{"compound": "rutile TiO2 with 2 Al_Ti and 1 V_O per 8-f.u. cell", "system": "pseudomorphic (110) film on RuO2, lowest-energy arrangement identified, monoclinic Cm", "method": "PBEsol", "remark": "not checked against measurements", "lowest zone-center optical phonon (23-atom cell, no LO-TO splitting) [cm-1]": 58, "highest zone-center optical phonon (23-atom cell, no LO-TO splitting) [cm-1]": 843}
{"compound": "gas-phase dissociation Bi(OMe)2 → Bi(OMe) + OCH3", "method": "ωB97M-V//ωB97X-D3(BJ)", "remark": "not checked against measurements", "bond dissociation energy at 0 K [eV]": 2.18}
{"compound": "clean (111) surface of copper", "system": "reaction [C5H4N]* + Ru(tmm)(CO)3 → [C5H4N]Ru(tmm)(CO)2* + CO (Ru(tmm)(CO)3 = tricarbonyl(trimethylenemethane)ruthenium) at a full inhibitor layer of pyridine (bound by pyridine → C5H4N* + ½ H2; 4.7 per nm²), less one molecule per cell,, 1.48 nm² surface unit cell", "method": "optB88-vdW//r²SCAN+rVV10", "remark": "not checked against measurements; from a constrained structure, not a true saddle", "transition-state energy (relative to the separated reactants) [eV]": 2.46, "activation barrier (from the adsorbed state) [eV]": 3.20}
{"compound": "monoclinic (P21/c) HfO2 with Y on 12.5% of the cation sites and compensating vacancies on 3.12% of the O sites, with the dopants filling adjacent cation planes in turn, normal to the polar phase's a axis", "system": "relaxed lattice, Hf28Y4O62 simulation cell", "method": "r²SCAN+rVV10", "mean Bader charge of Y [e]": 2.23, "mean Bader charge of Hf [e]": 2.71, "mean Bader charge of O [e]": -1.37}
{"compound": "gas-phase dissociative electron attachment e⁻ + Si(SiMe3)F3 → SiF3 + SiMe3⁻", "method": "B2GP-PLYP-D3(BJ)//ωB97X-D3(BJ)", "remark": "not checked against measurements", "thermochemical threshold energy at 0 K [eV]": 2.93}
{"compound": "amorphous In-Zn-O with In:Zn = 1:1", "system": "O atom (bonded to 2 In and 2 Zn at 1.97 to 2.30 Å), quenched, defect-free, sample ID 4", "method": "LAK on r²SCAN geometries", "remark": "such values missed their lab check; a learned potential made the glass", "quadrupole coupling C_Q of ¹⁷O [MHz]": 1.95}
{"compound": "amorphous 2:1:2 indium-gallium-zinc oxide", "system": "Ga atom (neighbours O at 1.85, 1.85, 1.86 and 1.92 Å; nearest metal Zn at 3.03 Å; 2.94 Å from the defect) at interstitial H (charge 0; as H on metal; nearest metals Zn at 1.7 Å, Zn at 2.8 Å, Ga at 2.9 Å, In at 3.2 Å and In at 3.3 Å)", "method": "r2SCAN", "remark": "a learned potential made the glass; the structure isn't a minimum in HSE06; this form is never the stable one in HSE06", "net s spin on the atom (in its PAW sphere) [electrons]": -0.001, "net p spin on the atom (in its PAW sphere) [electrons]": -0.002, "net d spin on the atom (in its PAW sphere) [electrons]": 0.000}
{"compound": "gas-phase reaction ReI3 → ReI2 + I", "method": "r²SCAN-D4//PBE0-D3(BJ)", "bond dissociation enthalpy at 298 K [kJ/mol]": 217.4}
{"compound": "amorphous HfO2 film surface with an areal OH density of 6.7/nm²", "system": "reaction O-[C4H12NSi]* + HfCl4 → O-HfCl3* + [C4H12NSi]Cl at a full inhibitor layer of bis(dimethylamino)dimethylsilane (bound by SiMe2(NMe2)2 + H* → SiC4H12N* + C2H7N; 1.7 per nm²), 1.19 nm² surface unit cell", "method": "r²SCAN+rVV10", "remark": "an unconfirmed saddle; one patch of a glass that a learned potential made", "reacting Si-Cl distance at the transition state [Å]": 2.39, "reacting Hf-O distance at the transition state [Å]": 1.98, "reacting Si-O distance at the transition state [Å]": 2.21, "reacting Hf-Cl distance at the transition state [Å]": 2.52}
{"compound": "α-germanium selenide", "space_group": "#62", "system": "interstitial ruthenium, Δμi = 0 for all elements, relative to the elemental phases", "method": "rev-vdW-DF2 with HSE06 band edges", "remark": "a lower state may be missing; not checked against measurements", "formation energy with Fermi level in mid gap [eV]": 1.36, "most stable charge with Fermi level in mid gap [e]": 0.00}
{"compound": "rupture of the Si–N linkage of the Si(OH)2-NH moiety in a ring-shaped silicon nitride model cluster, Si(OH)2NH(SiH2NH)3, by the OH⁻ ion in water", "system": "3 extra explicit H2O, [etchant] = 1 M, associative pathway", "method": "ωB97M-V/SMD//B3LYP-D4", "remark": "this method missed its lab check; in ωB97M-V/SMD it lies below a neighboring minimum, so is no barrier from that side", "Gibbs energy of the second transition state relative to the separated reactants (H transfer, 25 °C) [kJ/mol]": 51.6, "Gibbs energy of the third transition state relative to the separated reactants (Si-N breaks and 2 H transfers, 25 °C) [kJ/mol]": 55.1}
{"compound": "bare Ru(0001)", "system": "O atom (bonded to C, and to 3 Ru of the surface) of intact adsorbed acetone, coverage 0.99 per nm²", "method": "PBEsol ΔSCF on r²SCAN+rVV10 geometries", "remark": "not checked against measurements", "core-level O 1s binding-energy shift (relative to O bonded to C in gaseous acetone, after adding the adsorbate-free surface's work function) [eV]": -0.93}
{"compound": "Si(100)-(2×1) with every dimer capped by one OH and one H, the OH groups aligned on one side of the row", "system": "C atom (in C3H7O; bonded to H, O and 2 C) of reacted acetone (turned into C3H7O (with H from the slab, on Si)), adsorbate coverage of 0.85 per nm²", "method": "r²SCAN ΔSCF on r²SCAN+rVV10 geometries", "remark": "not checked against measurements; other products may be lower", "core-level C 1s binding-energy shift (relative to C bonded to O and 2 C in gaseous acetone) [eV]": -3.06, "initial-state part of the C 1s shift (relative to C bonded to O and 2 C in gaseous acetone) [eV]": -0.89, "final-state (screening) part of the C 1s shift (relative to C bonded to O and 2 C in gaseous acetone) [eV]": -2.17}
{"compound": "amorphous InGaZnO4 (cooled at 270 K/ps)", "system": "O atom (neighbours Ga at 1.86 Å (which has 5 O), In at 2.16 Å (6 O), In at 2.22 Å (5 O); 2.62 Å from the defect) at interstitial H (charge -1; as H on metal; nearest metals Zn at 1.6 Å, In at 2.1 Å, Ga at 2.3 Å, Ga at 2.9 Å and Ga at 3.0 Å)", "method": "HSE06 ΔSCF on r²SCAN geometries", "remark": "not checked against measurements; a learned potential made the glass; usually not the lowest form at this charge; without the cell's charged background, about 0.2 eV higher per unit of positive charge", "core-level O 1s binding-energy shift (relative to its element's mean in the defect-free film) [eV]": -0.19}
{"compound": "gas-phase reaction e + AsH → H⁺ + As + 2e", "method": "ωB97M-V//ωB97X-D3(BJ)", "remark": "not checked against measurements", "thermochemical threshold energy at 0 K [eV]": 16.23}
{"compound": "reaction MoO(Cp)* → MoO* + (Cp)* on Mo(321)", "method": "harmonic transition-state theory on rev-vdW-DF2", "remark": "this method missed its lab check on barriers", "log10 of the forward rate constant in s⁻¹ (200 °C)": 8.1, "log10 of the forward rate constant in s⁻¹ (300 °C)": 8.9, "log10 of the forward rate constant in s⁻¹ (400 °C)": 9.5, "log10 of the backward rate constant in s⁻¹ (300 °C, per site at unit coverages)": 6.0}
{"compound": "Si0.5Ge0.5(100)-(2×1), with one H on each dimer atom, after adsorbing 3.3 HCl per nm²", "system": "1.23 nm² cell", "method": "r²SCAN+rVV10", "remark": "a rebuilt layer, which a real surface needn't reach; from a provisional projection; one random arrangement of the alloy", "mean H-Si ICOHP (added H bonded to 1 Si) [eV]": -6.09, "mean H-Si bond order ICOBI (added H bonded to 1 Si)": 0.93}
{"compound": "Ti_6 cluster on the clean Ta-terminated θ-TaN(0001) surface", "system": "most stable isomer not lying flat on the surface", "method": "PBEsol", "shortest Ti-Ti distance within the cluster [Å]": 2.21, "shortest distance to a surface Ta atom [Å]": 2.60, "net Bader charge on the cluster [e]": 1.78, "net Hirshfeld spin moment on the cluster [μB]": 0.5, "adhesion energy against the free cluster frozen in this shape (positive if bound) [eV]": 17.21}
{"compound": "surface reaction chd(ads) → cyclo[CH2CHCHCHCHCH](ads) + H(ads) on Ni(111)", "system": "chd: 1,3-cyclohexadiene", "method": "optB88-vdW//rev-vdW-DF2", "remark": "the same calculation in rev-vdW-DF2 missed its lab check", "activation barrier from the adsorbed reactant [eV]": 0.26, "energy of the transition state relative to the gas-phase reactant [eV]": -1.46}
{"compound": "near-interface N dangling bond back-bonded to two Ga and one Al for Si3N4 on polar Al0.25Ga0.75N faces", "system": "0.8 Å into the Al0.25Ga0.75N from interface 2, the N face, (000-1), of Al0.25Ga0.75N against Si3N4, total charge +1, reaction: N-H + H on an anion → bare N + H2", "method": "HISS", "remark": "one path at one site in one model; an end point may not be fully relaxed; the path dips below its start; not checked against measurements", "energy of the initial state relative to the neutral dangling bond alone, H2 in the gas and a hole at the valence edge of Al0.25Ga0.75N [eV]": -6.67}
{"compound": "wurtzite aluminum nitride", "space_group": "#186", "system": "aluminum-site tungsten, orientation-averaged, defect charge +1, spin moment 2 μB, concentration 1·10²⁰ cm⁻³, neglecting scattering by free electrons and holes", "method": "PBEsol (partly with r²SCAN force constants) + T-matrix and Boltzmann transport", "remark": "the same calculation in r2SCAN missed its lab check on dopants that give free carriers; the defect's scattering is probably a little low; leaves out scattering by the defect's spin or reorientation", "reduction of the lattice thermal conductivity at 300 K [%]": 69, "added thermal resistivity at 300 K [m K/kW]": 7.1}
{"compound": "symmetric Σ51 (117) [1-10] tilt boundary in fcc gold", "method": "RPBE", "remark": "not checked against measurements", "work of separation [J/m²]": 0.98}
{"compound": "unsupported (001) nanosheet comprising 6 cationic layers of orthorhombic Pca21-ZrO2", "system": "polar axis c, with 1 × (O²⁻ added on the positive face and O²⁻ taken off on the negative face) per 27 Å² cell, faces named by its polarization as cut", "method": "r²SCAN+rVV10", "remark": "not checked against measurements; the film left that phase as it relaxed, and what it became depends on the search", "excess stress per face along the cell's 5.06 Å edge (positive if tensile) [N/m]": 0.20, "excess stress per face perpendicular to the cell's 5.06 Å edge (positive if tensile) [N/m]": 2.77, "magnitude of the shear excess stress per face along the cell's 5.06 Å edge [N/m]": 1.48}
{"compound": "the gas-phase dissociation ZnMe(SiH3) → Zn(SiH3) + CH3", "method": "PBE0-D3(BJ)//ωB97X-D3(BJ)", "remark": "not checked against measurements", "bond dissociation energy at 0 K [eV]": 2.91}
{"compound": "monoclinic P21/c ZrO2 with 18.8% cation-site Tm doping and 4.69% of O sites vacant for charge compensation", "system": "σ = 0, single SQS configuration, Zr26Tm6O61", "method": "r²SCAN+rVV10", "remark": "the monoclinic phase is strongly distorted", "mean Bader charge of Tm [e]": 2.20, "mean Bader charge of Zr [e]": 2.67, "mean Bader charge of O [e]": -1.36}
{"compound": "amorphous 1:3:2 indium-gallium-zinc oxide", "system": "Ga atom (with a share of the trapped electrons; neighbours O at 1.84, 1.85 and 1.89 Å; nearest metal Ga at 2.87 Å; 1.67 Å from the defect) at an O vacancy (charge 0; the missing O was bonded to 2 Ga and 1 Zn; nearest metals Ga at 1.6 Å, Ga at 1.7 Å, Zn at 1.8 Å, Ga at 3.7 Å and Zn at 3.9 Å)", "method": "LAK ΔSCF on r²SCAN geometries", "remark": "not checked against measurements; a learned potential made the glass", "core-level Ga 2p binding-energy shift (relative to its element's mean in the defect-free film) [eV]": -0.30}
{"compound": "reaction Y(NH2)(g) + e⁻ → Y⁺(g) + NH2(g) + 2e⁻", "method": "B2GP-PLYP-D3(BJ)//ωB97X-D3(BJ)", "remark": "not checked against measurements; a ground state's spin is unsure", "thermochemical threshold energy at 0 K [eV]": 10.44}
{"compound": "gaseous Ru(Me-amd)⁻", "system": "quintet, anion of: (N,N'-dimethylacetamidinato)ruthenium", "method": "ωB97M-V//ωB97X-D3(BJ)", "remark": "the singlet is spin-contaminated, so the true gap may differ much", "electronic energy of the singlet relative to the quintet [eV]": 0.42}
{"compound": "Co(CO)(ads) on (Co,Si)-terminated CoSi(100) with SiCl(ads) already present at 9.4 nm⁻²", "system": "1.17 nm² surface supercell", "method": "rev-vdW-DF2", "remark": "the layer rearranges into a higher form than its reference, and a lower one may exist", "shortest bond from adsorbate Co to surface Si [Å]": 2.28, "shortest bond from adsorbate Co to surface Co [Å]": 2.60, "Co-C bond length within the adsorbate [Å]": 1.74, "C-O bond length within the adsorbate [Å]": 1.16}
{"compound": "HfCd", "space_group": "P4/nmm", "system": "r2SCAN structure", "method": "LAK + Boltzmann transport with a constant mean free path", "remark": "the same calculation in r2SCAN missed its lab check", "apparent carrier density from the size of the mean Hall coefficient at 295 K [×10²² cm⁻³]": 1.94, "Hall mobility at 295 K per nm of mean free path [cm²/(V s)]": 1.89}
{"compound": "a-SiO2", "system": "one triplet O2 molecule, energetically preferred site in one glass model, centered 2.94 Å from the nearest atom of the unperturbed network, closest approach O–O at 2.97 Å", "method": "r²SCAN on r²SCAN+rVV10 geometries", "remark": "not checked against measurements; a learned potential made the glass; the search can miss sites where the gas takes an electron or reacts", "solution energy (from the free gas, negative if bound) [eV]": -0.07}
{"compound": "O vacancy with added NH near the interface of amorphous Al2O3 on amorphous In3GaZn2O8", "system": "within non-crystalline Al2O3, 0.4 Å from interface no. 1", "method": "HISS", "remark": "one site in one model; not checked against measurements", "binding energy (positive if bound) relative to a free NH radical (charge 0 before and after) [eV]": 6.31}